Relaxed structures from a DFT study of P on C's site at the C core of the 90° Shockley partial in SiC (F-43m)

They can include metastable forms and reference structures, such as a clean host or a free molecule. Learned potentials proposed many of the starting structures, and made any amorphous part.

The defect in the dipole's cell (C287PSi288, charge -1), relaxed in r2SCAN:
576
Lattice="15.0888 -15.1411 0.0158 16.9147 15.1411 -0.0209 0 0 12.3218" pbc="T T T"
Si 17.46 -12.284 0.012
C 12.055 -10.411 0.01
Si 13.838 -9.773 0.01
C 8.443 -7.877 0.018
C 13.821 -7.883 0.007
Si 15.605 -7.252 0.007
C 15.64 -5.367 0.006
C 20.91 -5.394 0.007
Si 22.675 -4.819 0.021
Si 6.604 -4.693 0.011
Si 12.091 -4.714 0.003
Si 17.423 -4.733 0.004
C 22.712 -2.936 0.023
C 27.848 -2.919 0
C 6.527 -2.801 0.007
C 12.194 -2.826 0.001
C 17.531 -2.847 0.002
Si 2.879 -2.195 0.011
Si 14.031 -2.201 0.003
C 2.62 -0.308 0.032
C 14.294 -0.317 0.004
Si 0.82 0.322 0.004
Si 6.055 0.361 0.017
C 16.283 2.211 0
C 27.267 2.164 0.002
Si 18.081 2.842 -0.004
Si 29.051 2.841 -0.006
Si 12.83 2.892 0.001
C 18.159 4.735 0.002
C 23.551 4.692 0.026
C 12.871 4.761 0.006
Si 25.351 5.343 0.006
Si 14.635 5.371 0.003
Si 19.952 5.356 0.005
C 9.34 7.238 -0.002
C 14.639 7.253 0.005
C 19.97 7.256 0.003
Si 11.106 7.841 0.019
Si 16.405 7.884 0
Si 21.757 7.894 0.007
C 11.082 9.709 0.044
C 16.366 9.774 -0.004
C 21.733 9.795 -0.004
Si 12.831 10.345 0.001
Si 18.132 10.408 -0.007
C 18.034 12.299 -0.015
Si 24.482 -2.504 0.121
Si 10.918 0.493 0.139
Si 23.528 2.773 0.058
P 25.098 -0.435 0.662
Si 8.82 0.501 1.166
C 9.41 -2.734 1.45
C 26.773 -0.489 1.379
C 13.054 -12.935 1.547
C 14.738 -10.406 1.549
C 20.031 -10.368 1.531
Si 16.506 -9.769 1.549
C 11.129 -7.885 1.548
C 16.487 -7.887 1.547
C 21.774 -7.884 1.539
Si 12.929 -7.25 1.549
Si 18.255 -7.25 1.545
C 12.963 -5.355 1.548
C 18.283 -5.372 1.545
C 7.55 -5.295 1.548
Si 20.052 -4.756 1.549
Si 9.369 -4.659 1.51
Si 14.767 -4.729 1.546
C 20.136 -2.873 1.543
C 14.874 -2.841 1.548
Si 11.34 -2.153 1.526
Si 16.686 -2.206 1.541
C 22.118 -0.382 1.522
C 16.93 -0.321 1.526
Si 18.744 0.311 1.497
Si 30.191 0.314 1.514
C 3.262 2.228 1.534
C 13.652 2.217 1.542
C 18.964 2.2 1.531
C 8.451 2.316 1.467
Si 15.431 2.845 1.541
Si 20.79 2.807 1.535
Si 4.985 2.904 1.517
Si 10.205 2.941 1.526
C 15.5 4.736 1.543
C 20.851 4.712 1.544
C 26.245 4.671 1.541
C 10.222 4.792 1.539
Si 6.697 5.399 1.508
Si 11.994 5.373 1.545
Si 17.279 5.366 1.542
C 17.294 7.26 1.541
C 22.667 7.26 1.549
Si 13.752 7.866 1.547
Si 19.074 7.891 1.541
C 13.716 9.747 1.547
C 19.043 9.789 1.536
Si 15.467 10.391 1.536
Si 20.824 10.433 1.535
C 15.374 12.281 1.524
Si 17.116 12.929 1.524
C 16.897 14.821 1.519
Si 14.819 -12.292 1.551
Si 11.133 -9.796 1.553
Si 23.544 -7.301 1.552
Si 7.545 -7.225 1.559
C 23.539 -5.449 1.561
Si 25.295 -4.859 1.633
C 3.827 -2.811 1.556
Si 26.998 -2.362 1.564
Si 21.902 -2.279 1.564
Si 5.615 -2.144 1.569
C 5.339 -0.256 1.613
C 11.76 -0.3 1.591
Si 3.487 0.344 1.564
Si 13.505 0.324 1.561
Si 26.275 2.743 1.563
Si 22.651 5.342 1.567
C 11.991 7.239 1.557
C 25.272 -3.002 1.718
C 24.363 2.153 1.676
Si 23.736 0.35 2.095
C 9.096 -0.278 2.894
Si 8.605 -2.106 3.022
C 29.316 -0.335 3.03
Si 27.478 0.28 3.008
Si 7.582 2.945 3.015
C 7.581 4.8 3.043
C 15.717 -12.927 3.09
Si 17.468 -12.284 3.093
C 12.052 -10.418 3.09
C 17.395 -10.403 3.088
Si 13.836 -9.777 3.089
Si 19.149 -9.759 3.082
C 8.443 -7.877 3.097
C 13.821 -7.888 3.087
C 19.129 -7.888 3.084
Si 15.603 -7.255 3.086
Si 20.891 -7.274 3.081
Si 10.238 -7.224 3.085
C 15.638 -5.37 3.086
C 20.898 -5.416 3.087
C 10.257 -5.302 3.072
Si 22.661 -4.847 3.095
Si 12.08 -4.704 3.087
Si 17.42 -4.736 3.085
Si 6.655 -4.635 3.094
C 22.666 -3.016 3.095
C 17.522 -2.853 3.082
C 27.86 -2.913 3.111
C 12.163 -2.808 3.097
C 6.647 -2.668 3.093
Si 2.872 -2.197 3.089
Si 14.023 -2.194 3.091
Si 19.301 -2.23 3.082
C 2.629 -0.306 3.088
C 14.297 -0.314 3.112
C 19.504 -0.341 3.067
Si 0.832 0.324 3.073
Si 10.873 0.345 3.092
Si 16.099 0.318 3.087
Si 21.265 0.263 3.052
C 11.019 2.236 3.061
C 16.289 2.209 3.079
C 21.658 2.155 3.102
C 27.253 2.167 3.071
C 5.824 2.351 3.069
Si 12.797 2.848 3.077
Si 18.087 2.84 3.075
Si 29.042 2.83 3.063
C 12.852 4.732 3.084
C 18.164 4.736 3.079
C 23.543 4.712 3.135
Si 25.352 5.343 3.089
Si 9.345 5.394 3.075
Si 14.625 5.358 3.083
Si 19.957 5.36 3.083
C 9.34 7.249 3.084
C 14.633 7.243 3.085
C 19.979 7.267 3.08
Si 11.111 7.837 3.104
Si 16.401 7.879 3.081
Si 21.771 7.91 3.085
C 11.096 9.692 3.133
C 16.363 9.77 3.076
C 21.764 9.833 3.075
Si 12.835 10.345 3.098
Si 18.129 10.405 3.074
C 18.029 12.296 3.065
Si 14.48 12.913 3.063
Si 6.02 0.501 3.216
Si 23.522 2.813 3.206
Si 24.337 -2.339 3.276
C 23.778 -0.5 3.822
Si 8.112 0.508 4.25
C 22.251 -0.505 4.44
C 26.731 -0.381 4.546
C 8.441 2.32 4.55
C 13.043 -12.937 4.625
Si 14.814 -12.296 4.63
C 14.735 -10.409 4.63
C 20.03 -10.364 4.631
Si 11.15 -9.774 4.631
Si 16.504 -9.771 4.628
C 11.138 -7.872 4.624
C 16.485 -7.889 4.627
C 21.777 -7.88 4.622
Si 18.253 -7.254 4.624
Si 23.546 -7.286 4.638
Si 7.544 -7.225 4.639
Si 12.933 -7.246 4.625
C 12.967 -5.355 4.623
C 18.279 -5.378 4.626
C 23.542 -5.429 4.644
C 7.55 -5.298 4.633
Si 20.048 -4.768 4.625
Si 9.366 -4.662 4.623
Si 14.769 -4.73 4.626
C 20.118 -2.897 4.625
C 3.81 -2.829 4.624
C 14.879 -2.846 4.626
C 9.403 -2.736 4.62
Si 21.879 -2.335 4.623
Si 26.96 -2.275 4.633
Si 16.685 -2.206 4.623
Si 5.58 -2.144 4.629
C 16.925 -0.322 4.627
Si 3.425 0.336 4.647
Si 13.44 0.335 4.647
Si 18.713 0.316 4.616
Si 30.178 0.312 4.582
C 3.256 2.229 4.623
C 13.641 2.218 4.621
C 18.948 2.206 4.62
Si 15.428 2.842 4.619
Si 20.767 2.825 4.628
Si 26.341 2.82 4.641
Si 4.982 2.91 4.621
Si 10.2 2.896 4.599
C 15.498 4.733 4.622
C 20.841 4.726 4.628
C 26.28 4.718 4.623
C 10.219 4.764 4.61
Si 6.7 5.399 4.595
Si 11.989 5.362 4.627
Si 17.279 5.363 4.619
C 11.991 7.23 4.639
C 17.293 7.256 4.62
C 22.663 7.271 4.633
Si 13.753 7.859 4.628
Si 19.073 7.886 4.62
C 13.722 9.736 4.63
C 19.04 9.782 4.614
Si 15.469 10.391 4.617
Si 20.818 10.424 4.614
C 15.377 12.283 4.606
Si 17.119 12.93 4.605
C 16.904 14.824 4.59
Si 25.297 -4.829 4.683
C 25.275 -2.97 4.735
Si 11.298 -2.156 4.653
C 5.167 -0.282 4.682
C 11.577 -0.271 4.695
C 24.558 2.159 4.745
Si 22.64 5.359 4.655
Si 24.987 0.278 4.981
C 7.828 -0.283 5.961
Si 8.326 -2.137 6.095
C 19.613 -0.338 6.11
C 29.365 -0.34 6.126
Si 21.471 0.264 6.062
Si 27.571 0.265 6.084
C 21.683 2.163 6.141
C 5.876 2.257 6.145
Si 7.592 2.932 6.103
C 7.58 4.789 6.128
Si 9.347 5.383 6.148
C 18.035 12.298 6.147
Si 14.475 12.905 6.143
C 15.712 -12.927 6.172
Si 17.462 -12.283 6.173
C 12.054 -10.415 6.172
C 17.395 -10.397 6.169
Si 13.836 -9.775 6.171
Si 19.148 -9.741 6.164
C 8.441 -7.877 6.178
C 13.82 -7.885 6.168
C 19.134 -7.87 6.164
Si 15.604 -7.252 6.168
Si 20.902 -7.254 6.163
Si 10.24 -7.237 6.165
C 15.639 -5.367 6.168
C 20.922 -5.381 6.168
C 10.27 -5.328 6.152
Si 22.693 -4.788 6.183
Si 6.603 -4.692 6.172
Si 12.09 -4.714 6.164
Si 17.422 -4.734 6.166
C 22.748 -2.901 6.185
C 27.848 -2.919 6.166
C 6.527 -2.801 6.168
C 12.193 -2.827 6.163
C 17.527 -2.848 6.164
Si 2.881 -2.195 6.173
Si 14.029 -2.201 6.165
Si 19.317 -2.22 6.157
C 2.623 -0.308 6.195
C 14.291 -0.318 6.167
Si 0.823 0.323 6.168
Si 16.086 0.321 6.157
Si 6.056 0.361 6.178
C 16.281 2.211 6.161
C 27.268 2.158 6.167
C 11.075 2.341 6.154
Si 18.078 2.843 6.159
Si 23.53 2.77 6.224
Si 29.046 2.834 6.156
Si 12.831 2.891 6.162
C 18.157 4.736 6.163
C 23.546 4.693 6.189
C 12.872 4.759 6.166
Si 25.348 5.341 6.166
Si 14.635 5.37 6.164
Si 19.949 5.359 6.167
C 9.341 7.24 6.158
C 14.641 7.251 6.167
C 19.969 7.258 6.163
Si 11.106 7.845 6.178
Si 16.406 7.883 6.161
Si 21.755 7.898 6.168
C 11.083 9.713 6.204
C 16.368 9.773 6.157
C 21.732 9.797 6.157
Si 12.83 10.349 6.165
Si 18.133 10.408 6.154
Si 24.516 -2.323 6.328
Si 10.918 0.492 6.3
C 25.063 -0.495 6.772
Si 8.82 0.501 7.327
C 26.595 -0.495 7.481
C 9.41 -2.734 7.611
C 22.154 -0.38 7.648
C 8.451 2.316 7.627
C 13.055 -12.936 7.707
Si 14.818 -12.292 7.711
C 14.738 -10.406 7.71
C 20.031 -10.367 7.692
Si 11.13 -9.798 7.712
Si 16.506 -9.769 7.709
C 11.128 -7.886 7.708
C 16.488 -7.886 7.707
C 21.775 -7.883 7.699
Si 12.928 -7.251 7.71
Si 23.545 -7.298 7.711
Si 7.544 -7.224 7.719
Si 18.257 -7.249 7.705
C 12.963 -5.355 7.709
C 18.286 -5.37 7.705
C 23.54 -5.448 7.719
C 7.55 -5.294 7.709
Si 20.056 -4.752 7.707
Si 9.369 -4.659 7.671
Si 14.767 -4.729 7.707
C 20.14 -2.87 7.701
C 3.828 -2.811 7.717
C 14.874 -2.841 7.71
Si 21.908 -2.271 7.711
Si 26.966 -2.334 7.712
Si 11.339 -2.153 7.688
Si 16.686 -2.205 7.704
Si 5.616 -2.143 7.73
C 16.93 -0.319 7.691
Si 3.489 0.344 7.725
Si 13.504 0.324 7.724
Si 18.746 0.313 7.665
Si 30.183 0.313 7.67
C 3.263 2.229 7.695
C 13.652 2.217 7.704
C 18.96 2.203 7.692
Si 26.265 2.736 7.71
Si 15.43 2.846 7.704
Si 20.785 2.812 7.696
Si 4.986 2.904 7.678
Si 10.206 2.941 7.686
C 15.5 4.736 7.705
C 20.847 4.717 7.704
C 26.243 4.67 7.7
C 10.223 4.792 7.699
Si 22.649 5.346 7.725
Si 6.698 5.401 7.669
Si 11.995 5.372 7.704
Si 17.279 5.366 7.703
C 11.993 7.237 7.713
C 17.294 7.26 7.703
C 22.666 7.263 7.709
Si 13.753 7.866 7.707
Si 19.074 7.891 7.702
C 13.718 9.746 7.707
C 19.044 9.789 7.697
Si 15.468 10.39 7.696
Si 20.824 10.433 7.697
C 15.374 12.278 7.684
Si 17.115 12.929 7.684
C 16.894 14.821 7.679
Si 25.29 -4.846 7.779
C 5.341 -0.256 7.774
C 11.759 -0.301 7.753
C 24.374 2.115 7.81
C 25.264 -2.999 7.866
Si 23.893 0.242 7.999
C 9.096 -0.278 9.055
Si 27.425 0.268 9.111
C 15.717 -12.926 9.25
C 12.051 -10.42 9.25
C 17.395 -10.403 9.248
Si 13.835 -9.778 9.249
Si 19.149 -9.759 9.243
C 13.821 -7.888 9.248
C 19.128 -7.889 9.244
Si 15.604 -7.254 9.247
Si 20.89 -7.275 9.241
Si 10.238 -7.224 9.245
C 15.64 -5.368 9.246
C 20.898 -5.417 9.246
C 10.257 -5.302 9.232
Si 12.08 -4.704 9.248
Si 17.423 -4.733 9.244
C 22.67 -3.021 9.246
C 17.528 -2.85 9.242
Si 2.873 -2.197 9.25
Si 19.311 -2.222 9.238
Si 8.605 -2.106 9.183
C 2.63 -0.306 9.247
C 19.542 -0.334 9.22
C 29.291 -0.338 9.17
Si 0.833 0.324 9.229
Si 21.328 0.274 9.182
C 11.019 2.236 9.222
C 16.289 2.21 9.242
C 27.246 2.166 9.222
C 5.824 2.351 9.23
Si 12.796 2.849 9.238
Si 18.086 2.841 9.237
Si 29.038 2.826 9.219
Si 7.582 2.944 9.176
C 12.851 4.733 9.245
C 18.163 4.737 9.241
C 7.581 4.799 9.203
Si 25.35 5.342 9.243
Si 9.345 5.392 9.234
Si 14.624 5.358 9.244
Si 19.957 5.361 9.245
C 9.339 7.247 9.242
C 14.633 7.243 9.246
C 19.979 7.268 9.242
Si 16.401 7.879 9.242
Si 21.771 7.91 9.246
C 16.363 9.769 9.237
C 21.764 9.833 9.237
Si 18.129 10.405 9.235
C 18.03 12.296 9.225
Si 14.471 12.912 9.215
Si 17.468 -12.284 9.254
C 8.442 -7.877 9.256
Si 22.66 -4.85 9.25
Si 6.655 -4.635 9.255
C 27.85 -2.907 9.259
C 12.163 -2.808 9.258
C 6.647 -2.669 9.254
Si 14.024 -2.193 9.254
C 14.299 -0.313 9.275
Si 10.872 0.345 9.253
Si 16.102 0.319 9.25
C 21.658 2.164 9.257
Si 23.515 2.795 9.321
C 23.543 4.704 9.281
Si 11.111 7.833 9.258
C 11.095 9.685 9.278
Si 12.83 10.349 9.251
Si 24.349 -2.356 9.405
Si 6.02 0.5 9.377
C 23.836 -0.521 9.844
Si 8.112 0.508 10.412
C 22.308 -0.504 10.565
C 26.745 -0.377 10.702
Si 30.177 0.312 10.723
C 8.441 2.319 10.711
C 16.902 14.823 10.742
C 13.041 -12.938 10.782
Si 14.813 -12.296 10.789
C 14.734 -10.41 10.79
C 20.029 -10.366 10.792
Si 11.154 -9.768 10.79
Si 16.504 -9.772 10.788
C 11.14 -7.869 10.785
C 16.485 -7.889 10.788
C 21.774 -7.885 10.782
Si 18.253 -7.254 10.785
Si 23.543 -7.295 10.797
Si 7.544 -7.226 10.799
Si 12.935 -7.244 10.786
C 12.969 -5.353 10.784
C 18.28 -5.377 10.786
C 23.538 -5.439 10.803
C 7.551 -5.299 10.794
Si 25.301 -4.863 10.826
Si 20.049 -4.767 10.782
Si 9.366 -4.662 10.784
Si 14.771 -4.729 10.787
C 20.126 -2.893 10.781
C 3.81 -2.829 10.785
C 14.883 -2.845 10.787
C 9.403 -2.736 10.781
Si 21.889 -2.332 10.764
Si 26.958 -2.285 10.783
Si 11.298 -2.155 10.814
Si 16.691 -2.205 10.783
Si 5.58 -2.145 10.79
C 5.166 -0.282 10.843
C 16.939 -0.321 10.785
Si 3.424 0.335 10.807
Si 13.44 0.336 10.808
Si 18.735 0.316 10.767
C 3.255 2.228 10.783
C 13.641 2.22 10.783
C 18.952 2.207 10.78
Si 15.428 2.843 10.78
Si 20.771 2.825 10.781
Si 26.35 2.841 10.788
Si 4.981 2.909 10.781
Si 10.199 2.896 10.76
C 15.498 4.734 10.783
C 20.843 4.725 10.789
C 26.284 4.729 10.782
C 10.218 4.764 10.77
Si 6.698 5.396 10.755
Si 11.989 5.363 10.787
Si 17.279 5.363 10.781
Si 22.644 5.352 10.807
C 11.989 7.231 10.798
C 17.293 7.256 10.782
C 22.665 7.266 10.791
Si 13.751 7.86 10.787
Si 19.073 7.886 10.782
C 13.719 9.738 10.786
C 19.04 9.782 10.775
Si 15.467 10.391 10.775
Si 20.819 10.424 10.775
C 15.374 12.284 10.761
Si 17.117 12.93 10.761
C 25.28 -3.012 10.863
C 11.577 -0.271 10.856
Si 24.994 0.373 10.91
C 24.553 2.201 10.859
C 7.827 -0.283 12.122
Si 21.499 0.264 12.218
Si 27.624 0.285 12.22
C 15.71 -12.928 12.332
C 17.393 -10.4 12.33
Si 19.146 -9.745 12.324
C 19.13 -7.875 12.325
Si 20.896 -7.264 12.323
Si 10.241 -7.236 12.326
C 10.271 -5.328 12.313
Si 19.323 -2.22 12.315
Si 8.325 -2.138 12.256
C 19.632 -0.339 12.266
C 29.391 -0.339 12.276
Si 16.091 0.321 12.313
C 21.691 2.16 12.299
C 5.875 2.256 12.306
C 11.075 2.341 12.316
Si 7.591 2.931 12.264
C 7.58 4.788 12.29
Si 9.347 5.381 12.31
Si 14.481 12.905 12.299
